Calculated properties

tetragonal AuGaS2 (space group #84)
functional: DFT-HSE06
calculated electronic band gap: 4.10 eV